Calculated properties

compound; symmetry; system; method; remark; result
Si-I; -; Bi–vacancy pair, net spin 1 μB at charge 0 and 2 μB at charge -1; HISS; "the spin is unsure; may be a broken-symmetry spin state; such values missed their lab check"; "lattice relaxation energy in charge state 0, starting from the relaxed structure of charge state -1 0.14 eV; Huang–Rhys factor for lattice relaxation after the charge-state change -1 → 0, evaluated in charge state 0 7.7; effective vibrational energy ħΩ of the charge 0 state along the 0/-1 configuration coordinate 18 meV; lattice relaxation energy in charge state -1, starting from the relaxed structure of charge state 0 0.12 eV; Huang–Rhys factor for lattice relaxation after the charge-state change 0 → -1, evaluated in charge state -1 7.0; effective vibrational energy ħΩ of the charge -1 state along the 0/-1 configuration coordinate 17 meV"
monoclinic HfO2; P21/c; Au on Hf's site, net spin 1 μB at charge +2 and 0 μB at charge +1; HISS; such values missed their lab check; "lattice relaxation energy in charge state +2, starting from the relaxed structure of charge state +1 1.24 eV; Huang–Rhys factor for lattice relaxation after the charge-state change +1 → +2, evaluated in charge state +2 38; effective vibrational energy ħΩ of the charge +2 state along the +2/+1 configuration coordinate 28 meV; lattice relaxation energy in charge state +1, starting from the relaxed structure of charge state +2 1.34 eV; Huang–Rhys factor for lattice relaxation after the charge-state change +2 → +1, evaluated in charge state +1 39; effective vibrational energy ħΩ of the charge +1 state along the +2/+1 configuration coordinate 30 meV"
4H-SiC; -; complex formed by a vacancy on the C sublattice and a substitutional As impurity at the Si site, on the hexagonal site of Si and the quasi-cubic site of C, net spin 0 μB at charge +3 and 1 μB at charge +2; hybrid DFT (HSE06); "the pair isn't bound at some charges; such values missed their lab check"; "lattice relaxation energy in charge state +3, starting from the relaxed structure of charge state +2 0.53 eV; Huang–Rhys factor for lattice relaxation after the charge-state change +2 → +3, evaluated in charge state +3 14; effective vibrational energy ħΩ of the charge +3 state along the +3/+2 configuration coordinate 33 meV; lattice relaxation energy in charge state +2, starting from the relaxed structure of charge state +3 0.51 eV; Huang–Rhys factor for lattice relaxation after the charge-state change +3 → +2, evaluated in charge state +2 14; effective vibrational energy ħΩ of the charge +2 state along the +3/+2 configuration coordinate 32 meV"
wurtzite GaN; -; complex formed by a vacancy on the N sublattice and a substitutional Si impurity at the Ga site, net spin 1 μB at charge +1 and 0 μB at charge 0; DD-r2SCAN; "the pair isn't bound at some charges; such values missed their lab check"; "lattice relaxation energy in charge state +1, starting from the relaxed structure of charge state 0 1.01 eV; Huang–Rhys factor for lattice relaxation after the charge-state change 0 → +1, evaluated in charge state +1 45; effective vibrational energy ħΩ of the charge +1 state along the +1/0 configuration coordinate 20 meV; lattice relaxation energy in charge state 0, starting from the relaxed structure of charge state +1 0.82 eV; Huang–Rhys factor for lattice relaxation after the charge-state change +1 → 0, evaluated in charge state 0 31; effective vibrational energy ħΩ of the charge 0 state along the +1/0 configuration coordinate 23 meV"
β-Si3N4; -; C interstitial defect, net spin 1 μB at charge +3 and 0 μB at charge +2, in a metastable form at charge +2; HISS; such values missed their lab check; "lattice relaxation energy in charge state +3, starting from the relaxed structure of charge state +2 1.74 eV; Huang–Rhys factor for lattice relaxation after the charge-state change +2 → +3, evaluated in charge state +3 24; effective vibrational energy ħΩ of the charge +3 state along the +3/+2 configuration coordinate 69 meV; lattice relaxation energy in charge state +2, starting from the relaxed structure of charge state +3 1.70 eV; Huang–Rhys factor for lattice relaxation after the charge-state change +3 → +2, evaluated in charge state +2 20; effective vibrational energy ħΩ of the charge +2 state along the +3/+2 configuration coordinate 81 meV"
zinc blende Si0.5Ge0.5; F-43m, cubic; substitutional Ni impurity at the Si site, an ordered alloy, net spin 2 μB at charge 0 and 1 μB at charge -1; DD-r2SCAN; "the same atoms are lower as another defect; the spin is unsure; such values missed their lab check"; "lattice relaxation energy in charge state 0, starting from the relaxed structure of charge state -1 0.15 eV; Huang–Rhys factor for lattice relaxation after the charge-state change -1 → 0, evaluated in charge state 0 12; effective vibrational energy ħΩ of the charge 0 state along the 0/-1 configuration coordinate 13 meV; lattice relaxation energy in charge state -1, starting from the relaxed structure of charge state 0 0.06 eV; Huang–Rhys factor for lattice relaxation after the charge-state change 0 → -1, evaluated in charge state -1 4.3; effective vibrational energy ħΩ of the charge -1 state along the 0/-1 configuration coordinate 13 meV"
β-Ga2O3; C2/m, monoclinic; substitutional Ag impurity at the Ga site, on the Ga site with 6 O neighbours at a mean 2.00 Å, net spin 1 μB at charge +1 and 2 μB at charge 0; DFT (r2SCAN); such values missed their lab check; "lattice relaxation energy in charge state +1, starting from the relaxed structure of charge state 0 0.70 eV; Huang–Rhys factor for lattice relaxation after the charge-state change 0 → +1, evaluated in charge state +1 14; effective vibrational energy ħΩ of the charge +1 state along the +1/0 configuration coordinate 40 meV; lattice relaxation energy in charge state 0, starting from the relaxed structure of charge state +1 0.87 eV; Huang–Rhys factor for lattice relaxation after the charge-state change +1 → 0, evaluated in charge state 0 18; effective vibrational energy ħΩ of the charge 0 state along the +1/0 configuration coordinate 41 meV"
ZnGaInO4; P2/m, monoclinic; oxygen–gallium divacancy, with its cations ordered, on the O site with 2 Ga + 2 Zn neighbours at a mean 2.03 Å, net spin 1 μB at charge +2 and 2 μB at charge +1, in a metastable form at charge +1; DD-r2SCAN; "one charge is never the lowest (negative U); from an extrapolated curve; such values missed their lab check"; "lattice relaxation energy in charge state +1, starting from the relaxed structure of charge state +2 1.12 eV; Huang–Rhys factor for lattice relaxation after the charge-state change +2 → +1, evaluated in charge state +1 48"
α-quartz SiO2; P3221; interstitial Fe, net spin 3 μB at charge -1 and 2 μB at charge -2, in a metastable form at charge -1; DFT (r2SCAN); such values missed their lab check; "lattice relaxation energy in charge state -1, starting from the relaxed structure of charge state -2 1.29 eV; Huang–Rhys factor for lattice relaxation after the charge-state change -2 → -1, evaluated in charge state -1 44; effective vibrational energy ħΩ of the charge -1 state along the -1/-2 configuration coordinate 23 meV; lattice relaxation energy in charge state -2, starting from the relaxed structure of charge state -1 1.37 eV; Huang–Rhys factor for lattice relaxation after the charge-state change -1 → -2, evaluated in charge state -2 53; effective vibrational energy ħΩ of the charge -2 state along the -1/-2 configuration coordinate 21 meV"
HfZrO4; Pc; vacancy of Zr, net spin 0 μB at charge -2 and 1 μB at charge -3, in a metastable form at charge -2; DFT (r2SCAN); "a lower electronic state was found; one charge is never the lowest (negative U); from an extrapolated curve; such values missed their lab check"; "lattice relaxation energy in charge state -3, starting from the relaxed structure of charge state -2 3.83 eV; Huang–Rhys factor for lattice relaxation after the charge-state change -2 → -3, evaluated in charge state -3 120"